Computed values

When Hf5Mo2Co8Al5 [I4/mmm, tetragonal] is calculated with DFT (r2SCAN), the mean atomic volume is 14.3 Å³ per atom.